1. NaAcGeS₄ (P2₁): r2SCAN, at 0 K, by one route Ps 2.5 μC/cm2
2. Ti₂Nb₃S₂ (I4/mmm): r²SCAN ΔHf -0.88 eV/atom
3. TlLa₂CuSe₄ (Cmcm), temperature: 300: r2SCAN+rVV10 r2SCAN BTE 4ph share of heat-carrying phonon scattering at T = 300 K 27 %, MFP below which phonons contribute 50% of κ_lat at 300 K (r²SCAN, BTE) 2.2 nm
4. YIrC (P4/mmm): r2SCAN+rVV10 mass density 9.85 g cm⁻³, decomposition energy ΔEd (compound minus competing phases) 63 meV atom⁻¹, cohesive energy Ec 7.13 eV/atom, D(EF) 0.35 per eV per atom